DFT results

clean (110) facet of W, MoF6 adsorbed on a full inhibitor layer of pyridine (bound by pyridine → C5H4N* + ½ H2; 4.7 per nm²), supercell area of 1.48 nm² by r²SCAN+rVV10 (remark: the adsorbed precursor is ionized, so this holds only at about one per cell) => shortest distance from the molecule's F to an inhibitor's H 2.13 Å, precursor Mo height above the top non-hydrogen atom of the undisturbed layer 2.3 Å, adsorbate net charge from Bader analysis -0.98 e